Computed values

amorphous In-Ga-Zn oxide (In:Ga:Zn = 10:1:1), O atom (bonded to 4 In; 3.44 Å from the defect) at an O vacancy (charge +2; the missing O was bonded to 2 In and 1 Zn; nearest metals Zn at 1.7 Å, In at 2.5 Å, In at 2.6 Å, In at 3.4 Å and In at 3.5 Å)
functional: r²SCAN
remark: such values missed their lab check; a learned potential made the glass; the sign means little, as η is near 1
¹⁷O quadrupole coupling constant (C_Q): -1.80 MHz
asymmetry parameter of the nuclear quadrupole interaction: 0.96